Simulation summary

Task: estimate the LDA result for LaYO₃ [Pnma, no. 62].
Answer: average volume per atom 14.6 Å^3/atom